Computed values

Compound & Space group & Theory & Shear modulus [GPa] & Tensile modulus [GPa] \\
\hline
LiZn2ScS4 & R-3m & r2SCAN & 31 & 79 \\
Ti2Co2NiCuZnIn & P4/nmm & r2SCAN & 72 & 186 \\